Computed values

At the transition-state theory on ωB97M-V//r2SCAN+rVV10 level, tricarbonyl(trimethylenemethane)ruthenium adsorbed on a full inhibitor layer of bis(dimethylamino)dimethylsilane (bound by SiMe2(NMe2)2 + H* → SiC4H12N* + C2H7N; 0.7 per nm²) on methylated a-SiO₂ slab modeling SiOCH, bearing 2.8 Si-CH₃ groups and 1.4 OH groups per nm² (surface cell area 1.45 nm², p = 10 Pa) (remark: not checked against measurements; one patch of a glass that a learned potential made; the slab may have a lower form; with estimated vibrations) shows a log10 θ_eq of the intact molecule at 250 °C, neglecting reactions of -8.5.
At the transition-state theory on optB88-vdW//r2SCAN+rVV10 level, bis(cyclopentadienyl)ruthenium adsorbed on clean (111) surface of copper (surface cell area 0.88 nm², p = 10 Pa) (remark: not checked against measurements) shows a log10 θ_eq of the intact molecule at 250 °C, neglecting reactions of -6.1.
According to transition-state theory on HSE06-D3(BJ)//r2SCAN+rVV10, MoO2Cl2 adsorbed on a full inhibitor layer of (dimethylamino)trimethylsilane (bound by SiMe3(NMe2) + H* → SiC3H9* + C2H7N; 2.0 per nm²) on β-Si3N4(0001) with 6.0 OH and 6.0 NH per nm² (1.50 nm² cell, gas at 10 Pa) (remark: not checked against measurements; the slab has a lower form; with estimated vibrations) has a log10 θ_eq of the intact molecule at 400 °C, neglecting reactions of -9.6.
At the transition-state theory on rev-vdW-DF2//r2SCAN+rVV10 level, bis(diethylamino)silane adsorbed on a full inhibitor layer of aniline (bound by aniline → C6H6N* + ½ H2; 2.0 per nm²), less one molecule per cell, on clean (110) surface of tungsten (surface cell area 1.48 nm², p = 10 Pa) (remark: not checked against measurements; with estimated vibrations) shows a log10 θ_eq of the intact molecule at 250 °C, neglecting reactions of 0.0.
At the transition-state theory on HSE06-D3(BJ)//r2SCAN+rVV10 level, bis(cyclopentadienyl)ruthenium adsorbed on Si(100)-(2×1), with one H on each dimer atom (1.18 nm² cell, gas at 10 Pa) (remark: not checked against measurements) shows a log10 θ_eq of the intact molecule at 250 °C, neglecting reactions of -6.6.
According to transition-state theory on r2SCAN+rVV10, MoCl5 adsorbed on a full inhibitor layer of aniline (bound by aniline → C6H6N* + ½ H2; 4.3 per nm²), less one molecule per cell, on bare NiAl(110) (0.92 nm² cell, gas at 10 Pa) (remark: not checked against measurements; the inhibitors move aside, over an unknown barrier; with estimated vibrations) has a log10 θ_eq of the intact molecule at 400 °C, neglecting reactions of 0.0.
According to transition-state theory on r2SCAN+rVV10, HfCl4 adsorbed on amorphous HfO₂ with 6.7 OH per 100 Å² of surface (surface cell area 1.19 nm², p = 10 Pa) (remark: not checked against measurements; one patch of a glass that a learned potential made) has a log10 θ_eq of the intact molecule at 250 °C, neglecting reactions of 0.0.
According to transition-state theory on HSE06-D3(BJ)//r2SCAN+rVV10, aniline adsorbed on amorphous Ta₂O₅ with 4.7 OH per 100 Å² of surface (surface cell area 1.27 nm², p = 10 Pa) (remark: not checked against measurements; one patch of a glass that a learned potential made; the slab has a lower form) has a log10 θ_eq of the intact molecule at 250 °C, neglecting reactions of -0.1.